Simulation summary

CaRu2C2 (Fddd) / PBEsol / V/N 13.2 Å^3/atom
Mg6NbPb3Zr2 (No. 12) / vdW-DF-C09 / near-Fermi-level density of states (DOS, window half-width ≈ 0.4 eV) 0.556 states/eV per atom
AuAg2Sn (I-4m2) / HSE06 (remark: doubtful: it includes the strain energy of another functional's geometry) / enthalpy of formation -0.05 eV/atom
ScHfIr2 (C2/m) / HSE06 / near-Fermi-level density of states (DOS, window half-width ≈ 0.4 eV) 0.299 states/eV per atom
CoCu7 (No. 69) / r2SCAN+rVV10 / magnetic moment 0.00 Bohr magnetons per atom
Sc2InGaN4 (P3m1) / DD-r2SCANH / computed energy band gap 2.65 eV
Mg4STe3 (No. 8), +2% biaxial strain in the (001) plane, other dimensions held / LDA / strain energy 6.816 meV per atom / mean in-plane stress σ_∥ (positive = tensile) 1.749 GPa
Ga3NP2 (I-4m2), -3% uniaxial strain along [001], other dimensions held / r2SCAN / strain energy 7.835 meV per atom / axial stress under uniaxial loading (tensile positive) -4.912 GPa